[ωB97X-D3(BJ)] initial complex formed between W(CH3O)3Cl2 and CH3OH in the gas phase before protolytic cleavage to W(CH3O)4Cl and HCl, spin doublet: H-Cl distance (bond that the reaction forms) = 2.51 Å, H-Cl Mayer bond order (bond that the reaction forms) = 0.04